Simulation summary

TiMoH (space group Amm2), -2.4% biaxial strain in the (001) plane / DFT (PBEsol) / average DOS within approximately ±0.2 eV of the Fermi level: 0.647 states/eV per atom / ⟨v_F⟩: 4.325 10⁵ m/s / E(ε) − E(0): 16.06 meV atom⁻¹ / average in-plane stress (tensile positive): -9.611 GPa
ordered KTa₀.₅Nb₀.₅Se₃ (space group #123) / DFT-LDA / average DOS within approximately ±0.2 eV of the Fermi level: 0.441 states/eV per atom / VRH shear modulus G: 31.92 GPa / Young's modulus (Voigt–Reuss–Hill average): 83.98 GPa / c11: 148.9 GPa / c12: 39.31 GPa / c13: 39.46 GPa
ordered Ge₀.₁₂₅Si₀.₈₇₅ (space group #146), +2.4% biaxial strain in (0001), no Poisson relaxation / DFT (PBE) / average DOS within approximately ±0.2 eV of the Fermi level: 0.086 states/eV per atom
ordered OsSe₁.₅Te₀.₅ (space group #156) / optB86b-vdW / average DOS within approximately ±0.2 eV of the Fermi level: 0.738 states/eV per atom
CrMoN₂ (space group #156) / r²SCAN+rVV10 / average DOS within approximately ±0.2 eV of the Fermi level: 0.498 states/eV per atom / spin polarization near the Fermi level: 35.92 % / max. atomic spin moment m_s: 2.031 μ_B
CoNi₃ (space group #166), uniaxially strained by -0.5% along [0001] / DFT-LDA / average DOS within approximately ±0.2 eV of the Fermi level: 1.278 states/eV per atom / ⟨v_F⟩: 2.807 10⁵ m/s / spin polarization near the Fermi level: -72.51 % / max. atomic spin moment m_s: 1.570 μ_B; vs experiment: unstrained CoNi3 (Fm-3m): ordered moment = 1.9 μB (for Co, neutron diffraction)
YNbCoAu (space group #38), uniaxially strained by -1.5% along [001] / DFT-LDA / average DOS within approximately ±0.2 eV of the Fermi level: 0.541 states/eV per atom / ⟨v_F⟩: 3.396 10⁵ m/s
Hg2SeTe (space group R-3m) / DFT (PBE) / average DOS within approximately ±0.2 eV of the Fermi level: 0.558 states/eV per atom / ⟨v_F⟩: 5.539 10⁵ m/s